With optB88-vdW//rev-vdW-DF2, we obtain for the decomposition of surface-bound MoO2F2 to surface-bound MoO2F and F on Mo(110) with 14.3 coadsorbed Al atoms per nm² (1.12 nm² cell) (remark: the same calculation in rev-vdW-DF2 missed its lab check on clean surfaces' barriers; an adsorbed state may be short-lived; it may split as it lands) an activation energy from the adsorbed reactant of 0.01 eV.

Calculations on the reaction Ir(C2H4)2(acac)* → Ir(CH3C(O)CC(CH3)O)(C2H4)2* + H* on Ir(211) precovered with 7.7 CO per nm² (1.82 nm² cell, acac: acetylacetonate) with r²SCAN+rVV10//rev-vdW-DF2 (remark: the same calculation in rev-vdW-DF2 missed its lab check on clean surfaces' barriers) yield an activation energy from the adsorbed reactant of 0.63 eV, an apparent activation energy relative to the gas-phase reactant of -0.88 eV and a ΔΔE_TS (covered − clean, each vs. gas phase) of 2.10 eV.

Calculations on breakdown of Al(CH3)3* into Al(CH3)2* and CH3* on an Rh(211) surface carrying a preadsorbed Cl layer of 5.6 atoms per nm² (1.07 nm² cell) with rev-vdW-DF2 (remark: this method missed its lab check on clean surfaces' barriers; a bond is so stretched that an adsorbate may be little more than its pieces; an adsorbed state may be short-lived; it may split as it lands; the saddle has no imaginary mode on a rigid slab; the layer rearranges into a higher form than its reference, and a lower one may exist) yield an activation energy from the adsorbed reactant of 0.07 eV.

With r²SCAN+rVV10//rev-vdW-DF2, we obtain for the reaction N2O* → N2* + O* on Ru(0001) precovered with 2.9 tmm per nm² (1.02 nm² cell, tmm: trimethylenemethane) (remark: the same calculation in rev-vdW-DF2 missed its lab check on clean surfaces' barriers; the saddle has no imaginary mode on a rigid slab; the saddle is mainly another motion than the bond's breaking) an activation energy from the adsorbed reactant of 0.28 eV, a reverse activation energy relative to the separately adsorbed products of 2.96 eV, an apparent activation energy relative to the gas-phase reactant of -1.03 eV and a ΔΔE_TS (covered − clean, each vs. gas phase) of 0.41 eV.